DFT results

Formula	Space group	Theory	Total magnetic moment per atom [μB per atom]
LaTiNbGe₂	I4̄m2	r2SCAN	0.00
Ca₂Ni₃RuP₄	P4̄m2	r2SCAN	0.00